Q: What does PBEsol on HSE06 geometries give for Pd on Si's site in 4H-SiC in P63mc (4H polytype, charge -1, spin 3/2, on the hexagonal site of Si, about C3v symmetry, nucleus: C with 3 Si at 1.84 Å and 1 Pd at 2.08 Å, 2.08 Å from the atom with the most spin, mean of 3 alike)?
A: The ¹³C isotropic hyperfine parameter a_iso is 8.80 MHz, the axial component b of the carbon-13 hyperfine tensor (A∥ = a + 2b) is 7.54 MHz and the local spin population from Voronoi analysis is 0.302 electrons.

Task: estimate the PBEsol on HSE06 geometries result for the Be–Al complex (BeC–AlC) in diamond (C) (charge +1, spin 1, about C3v symmetry, nucleus: C with 3 C at 1.51 to 1.58 Å, 1 Be at 1.66 Å and 1 Al at 2.14 Å, 3.02 Å from the atom with the most spin, mean of 3 alike).
Answer: ¹³C isotropic hyperfine parameter a_iso 3.30 MHz, axial component b of the carbon-13 hyperfine tensor (A∥ = a + 2b) 2.47 MHz and local spin population from Voronoi analysis 0.039 electrons